Simulation summary

At the AM05 level, tetragonal Sn3Mg4Ca [P4/mmm, tetragonal] (remark: doubtful: it includes the strain energy of another functional's geometry) shows a ΔEf of -0.3 eV atom⁻¹.

At the r2SCAN+SOC level, trigonal TiHfN [P3m1, trigonal] (remark: doubtful: it includes the strain energy of another functional's geometry) shows a ΔEf of -1.4 eV atom⁻¹.

At the DFT-HSE06 level, Ba5Mg [P4/mmm] (remark: doubtful: it includes the strain energy of another functional's geometry) shows a ΔEf of 0.0 eV atom⁻¹.

According to DFT-HSE06, tetragonal Ni2NbSi2 [I4/mmm, tetragonal] (remark: doubtful: it includes the strain energy of another functional's geometry) has a ΔEf of -0.6 eV atom⁻¹.

At the SevenNet-0 (machine-learned potential) level, monoclinic Mg3CaGe8O20 [Pm, monoclinic] shows a ΔEf of -2.0 eV atom⁻¹.

According to SevenNet-l3i5 (machine-learned potential), trigonal Ni2SnS3 [P-3m1, trigonal] has a ΔEf of -0.3 eV atom⁻¹.

According to MACE-MPA-0 (machine-learned potential), tetragonal NiMoNb2 [P4/mmm, tetragonal] has a ΔEf of -0.1 eV atom⁻¹.

At the PET-OMat-S (machine-learned potential) level, ZnCd4Se2Te3 [Cm] shows a ΔEf of -0.5 eV atom⁻¹.

According to DFT (LDA), a sheet of Ge4S6TeSe (remark: doubtful: it includes the strain energy of another functional's geometry) has a ΔEf of -0.2 eV atom⁻¹.

According to r2SCAN+rVV10, a sheet of rhombohedral Bi3Se4 [R-3m, rhombohedral] (1-layer) (remark: doubtful: it includes the strain energy of another functional's geometry) has a ΔEf of -0.3 eV atom⁻¹.

At the DFT-r2SCAN level, YBiV2O8 [I-4m2] shows a ΔEf of -2.7 eV atom⁻¹.

At the BEEF-vdW level, monoclinic Zn10Au3PdMg2 [Cm, monoclinic] (remark: doubtful: it includes the strain energy of another functional's geometry) shows a ΔEf of -0.2 eV atom⁻¹.